{"compound": "bond scission of adsorbed MoO2F2 that gives MoOF2* and O* on molybdenum (110)", "method": "rev-vdW-DF2", "remark": "it probably has a faster way to split", "transition-state Mo–O bond length for the bond being broken [Å]": 2.65, "ν_imag of the transition state (magnitude, slab frozen) [1/cm]": 10, "transition-state net Bader charge of the adsorbate [e]": -1.98, "ZPE difference between transition state and initial state [eV]": -0.02}